{"compound": "interstitial F at the Σ3 (112)[1-10] symmetric tilt grain boundary in L12 Al3Sc", "system": "solute coverage of 1.22 nm⁻²", "method": "r2SCAN", "smallest distance between an fluorine atom and any aluminum atom [angstrom]": 1.88, "smallest distance between an fluorine atom and any scandium atom [angstrom]": 2.20, "fluorine solute charge by Bader partitioning [e]": -1.05, "GB expansion along the plane normal, referenced to the clean GB [angstrom]": 0.13}